DFT results

Crystal  Case  Theory  Remark  Band position (harmonic approximation) [cm-1]
α-cristobalite SiO2(101) with 4.9 single silanols per nm²  band of the C-H stretch of CH2 bonded to C and N (the 2nd highest in wavenumber of 3 such; one mode per cell) at the reacting site after the step O-H* + SiMe3(NC4H8) → O-SiMe2(NC4H8)* + CH4, 1.6 nm² cell  DFT-PBEsol  such values missed their lab check in r2SCAN+rVV10; the product may have lower forms  3009